DFT results

TiSeTe (P3m1), sheet, 2 layers
functional: r²SCAN+rVV10
remark: doubtful
work function: 4.84 eV

(010) Si2P2O surface (Cmc21), film thickness 9.5 Å
functional: PBE
mean distance to the nearest neighbour: 1.880 Å
distance between the film's outermost nuclei: 7.957 Å
shortest distance between two atoms: 1.667 Å